Computed values

When a Hf atom (bonded to 6 O at 1.94 to 2.56 Å; 2.5 Å from the defect's centre; 1.3 Å into the orthorhombic Hf0.5Zr0.5O2 from the interface) at an O vacancy (charge 0; 3.0 Å into the orthorhombic Hf0.5Zr0.5O2 from the interface) in a stack of orthorhombic Hf0.5Zr0.5O2(100)/amorphous SiO2 stack is calculated with HSE06 (remark: one small model of the interface; the alloy is an ordered stand-in), the intrinsic-atomic-orbital (IAO) charge of Hf (ground state) is 1.41 e.
We ran HSE06 on a Hf atom (bonded to 6 O at 1.95 to 2.49 Å; 0.8 Å into the amorphous SiO2 from the SiO2/HfO2 interface nearest the channel's lower face) in a stack of Si(001)/SiO2/HfO2 stack (remark: one small model of the interface) and found that its intrinsic-atomic-orbital (IAO) charge of Hf (ground state) is 1.65 e.